ZrTi2N3 (P-3m1) was studied in PBEsol+SOC, where its average DOS within approximately ±0.4 eV of the Fermi level equals 0.387 states/eV per atom.
Sr$_{2}$ZrTiO$_{6}$ (Fm$\bar{3}$m) was studied in DFT (PBE), where its formation energy per atom equals -3.2 eV atom⁻¹.
Within HSE03, a two-dimensional (2D) nanosheet of H$_{2}$NiO$_{2}$ (P$\bar{3}$m1) (4 ML) is found to have a valence band maximum below the vacuum level of 4.0 eV.
A neutral native aluminum interstitial (Al$_{i}$) in GaAlS$_{3}$ (C2/m) (vs. pure elements, 30 atoms/cell) was studied in PBEsol+D3 (remark: doubtful: it includes the strain energy of another functional's geometry), where its energy of formation equals 0.9 eV.
a W$_{3}$Mo$_{2}$Si$_{10}$(100) slab (C2/m) (8.3 Å thick) was studied in rVV10, where its average DOS within approximately ±0.2 eV of the Fermi level equals 0.457 states/eV per atom.
Within DFT (PBEsol), a wurtzite AlAs(11$\bar{2}$0) slab (P6$_{3}$mc) (4.0 Å thick) is found to have a surface formation energy of 0.7 J/m2.
Within r2SCAN+D3(BJ), bismuth replacing selenium (Bi$_{Se}$) (site 2 of 3) in Pt$_{3}$SSe$_{5}$ (R3) (5% Bi-doped) is found to have a length of lattice vector a of 6.451 Å, a cell parameter along the c axis of 15.47 Å, an average distance from the dopant site to its 3 nearest neighbors of 2.718 Å and a ΔV/V (per-atom volumes) of -0.022 %.
Within WC, a CaBaS$_{2}$(11$\bar{2}$0) slab (R$\bar{3}$m) (6.3 Å thick) is found to have a theoretical band-gap energy of 1.4 eV.
P substituting for As (next to 2 Al and 2 In) in In2AlAs3 (I-4m2) (1 in 15) was studied in DFT (r2SCAN), where its substitution energy E$_{sub}$ equals 0.0 eV.
Within PW91, MgLa$_{6}$Pb (P1) is found to have an atomic volume of 34 Å³ per atom.
Within DFT (PBEsol), a MoGeSi(110) slab (I4mm) (4.6 Å thick) is found to have a surface formation energy of 2.1 J/m2.
A neutral germanium monovacancy (V$_{Ge}$) (next to 1 Ge and 3 Sn) in SnGe (P$\bar{3}$m1) (32-atom simulation cell, Ge-rich chemical potentials) was studied in SCAN (remark: doubtful: it includes the strain energy of another functional's geometry), where its energy of formation equals 1.7 eV.
a SrCd$_{2}$As$_{2}$(0001) slab (P$\bar{3}$m1) (22.0 Å thick) was studied in DFT (PBEsol), where its theoretical minimum direct band gap equals 0.212 eV.
Within DFT (PBEsol), an InTiF$_{4}$(110) slab (P$\bar{4}$3m) (7.2 Å thick) (remark: doubtful) is found to have a geometric slab thickness excluding atomic radii of 5.876 Å.
Within DFT (PBE), ScGa$_{2}$Al$_{3}$N$_{6}$ (C2/m) is found to have an ε$_{∞}$ (isotropic average) of 7.069.
S substituting for Te (6-fold site) in a sheet of Bi2Te3 (1 in 21) was studied in PET-OMat-S (machine-learned potential), where its substitution energy E$_{sub}$ equals -0.1 eV.